First-principles data

Calculations on silver metagermanate (Ag2GeO3) in #39 with r²SCAN yield a volumetric mass density of 6.16 g/cc.
Calculations on the Fe-Pd-Sn compound Fe2PdSn in #156 with r²SCAN (remark: the magnetic order is undecided) yield a maximum magnetic moment on an individual atom of 3.08 Bohr magnetons, a spontaneous magnetization of 1.02 T, a modulus of the electron spin polarization P(EF) of 38 % and a magnetic energy difference ΔE = E_other − EFM (lowest-energy other order) of 1 meV per magnetic atom.
Calculations on CuIn2Si2N5 in #41 with r²SCAN yield a computed band gap Eg of 0.6 eV.
Calculations on Cd4TeSe3 in #160 with r2SCAN+rVV10 yield a volumetric mass density of 5.66 g/cc, an E_hull (compound itself excluded from the hull) of 14 meV/atom and a cohesive energy of 2.65 eV per atom.
With r2SCAN+U, we obtain for FeInHf2O6 (iron indium hafnium oxide) in #14 a volumetric mass density of 8.11 g/cc and an E_hull (compound itself excluded from the hull) of 73 meV/atom.
With r²SCAN, we obtain for ZnW2O5 in P3m1 a formation enthalpy of -1.9 eV per atom.
Calculations on Ti2Ru2Si (titanium ruthenium silicide) in #194 with r²SCAN yield a volume per atom of 14 Å³/atom.
Calculations on Bi2Zr2O7 in Fd-3m with derived from G0W0@HSE06 yield a ΔEg (G₀W₀ − HSE06) of 0.48 eV.